At the hybrid DFT (HSE06) level, an indium(III) telluride(10-11) slab (R-3c) (6.1 Å film) shows an ionization potential (IP) of 5.72 eV.
At the HISS level, a strontium iodide(010) slab (Pbca) (15.2 Å film) shows an ionization potential (IP) of 7.50 eV.